First-principles data

formula & symmetry & functional & remark & result \\
\hline
Ni7PtCuFe3 & Pmmm & r²SCAN+rVV10 & - & net magnetization 1.25 μB per atom \\
Ni3Au4 & I4/mmm & PET-OMat-S (machine-learned potential) & without LO-TO splitting & top zone-centre optical mode 230 cm^-1 \\